Simulation summary

| Compound | Symmetry | Case | Theory | Remark | Result |
|---|---|---|---|---|---|
| CuMnCa3O5 | Imm2, orthorhombic | - | PBEsol | - | energy relative to the composition-weighted average of Ca3Cu2O5 and Ca3Mn2O5 in their Immm forms -14.18 meV atom⁻¹; Poisson's ratio (Voigt–Reuss–Hill average) 0.262; v_L (polycrystal) 6.931 km s⁻¹; polycrystalline transverse sound velocity 3.938 km s⁻¹; Debye temperature derived from elastic moduli 569.0 K |
| Pd4Zr6TiHf | I4mm, tetragonal | - | TM | - | calculated band-gap energy 0.00 eV |
| SNF | P-421c, tetragonal | at 1 GPa | r2SCAN+D3(BJ) | - | calculated direct gap E_g,dir 3.926 eV |
| TaVO4 | F222, orthorhombic | - | HISS | not the ground state | volume per atom 12.0 Å³/atom |
| AlInAu2Se4 | I-4, tetragonal | - | r2SCAN+D4 | - | formation energy from the elements -0.45 eV per atom |
| Ag2RaSiS4 | I-42m | - | PBEsol | - | elastic tensor component C13 42.25 GPa; elastic tensor component C33 57.34 GPa; elastic tensor component C44 17.70 GPa; Poisson's ratio (Voigt–Reuss–Hill average) 0.370; v_L (polycrystal) 3.788 km s⁻¹; polycrystalline transverse sound velocity 1.722 km s⁻¹ |
| CdRb2I3Cl | Immm, orthorhombic | on the lattice of Rb2MgI3Cl | EV93 | - | direction-averaged optical dielectric constant 3.402; static refractive index n(0) averaged over directions 1.845 |
| AlPd2Y | P63/mmc, hexagonal | +3.38% shear strain between [11-20] and [1-100] | r²SCAN | - | min. optical phonon freq. at Γ (imag. as negative) 74.05 cm^-1 |
| PbMg2S3 | P-3m1, trigonal | +2% biaxial strain in the (0001) plane | PBEsol+D3(BJ) | - | strain energy E_s 5.777 meV atom⁻¹; average in-plane stress (σ_xx + σ_yy)/2 (tensile > 0) 2.400 GPa |
| Pd3VTi2Ge3 | Amm2, orthorhombic | - | HSE06 | not the ground state; doubtful | electronic density of states near the Fermi level (within about 0.2 eV) 0.509 states/eV per atom |
| InY5 | P4/mmm, tetragonal | - | PBEsol | - | incompressibility 47 GPa |
| CaMn3O6 | R3 | - | TPSS | doubtful: it includes the strain energy of another functional's geometry | formation energy from the elements -2.01 eV per atom |